DFT results

Q: What does PET-OMat-S (machine-learned potential) give for Sc2Ir2Al (Immm)?
A: The wavenumber of the lowest-lying optical phonon at the Brillouin zone centre (negative if imaginary) is 99.49 cm^-1.

Task: estimate the PET-OMAD-S (machine-learned potential) result for HfTaWN$_3$ (P3m1, no. 156).
Answer: wavenumber of the lowest-lying optical phonon at the Brillouin zone centre (negative if imaginary) 101.5 cm^-1

Q: What does PBEsol give for La$_2$STeH$_2$ (P$\bar{3}$m1, no. 164)?
A: The wavenumber of the lowest-lying optical phonon at the Brillouin zone centre (negative if imaginary) is 97.70 cm^-1, the direction-averaged optical dielectric constant is 9.038 and the mean long-wavelength refractive index is 3.006.

Task: estimate the MACE-MPA-0 (machine-learned potential) result for LaAlAs2O6 (R-3).
Answer: wavenumber of the lowest-lying optical phonon at the Brillouin zone centre (negative if imaginary) -66.86 cm^-1

Task: estimate the EAM (force field) result for CoPdNi$_3$ (Imm2, no. 44).
Answer: wavenumber of the lowest-lying optical phonon at the Brillouin zone centre (negative if imaginary) 93.89 cm^-1

Task: estimate the MACE-MPA-0 (machine-learned potential) result for IrNi$_5$CuAu (Immm, no. 71).
Answer: wavenumber of the lowest-lying optical phonon at the Brillouin zone centre (negative if imaginary) 58.91 cm^-1

Q: What does r²SCAN give for LaAgOSe (P4/nmm)?
A: The wavenumber of the lowest-lying optical phonon at the Brillouin zone centre (negative if imaginary) is 41.58 cm^-1.

Task: estimate the MACE-MPA-0 (machine-learned potential) result for Mg$_2$NaAlTe$_4$ (I$\bar{4}$2m, no. 121).
Answer: wavenumber of the lowest-lying optical phonon at the Brillouin zone centre (negative if imaginary) 43.28 cm^-1